Calculations on Cu on Pd(100), at 250 K and 0.002 ML/s with PBE hop and exchange barriers with kinetic Monte Carlo yield an atoms swapped into the seed of 0.0 %.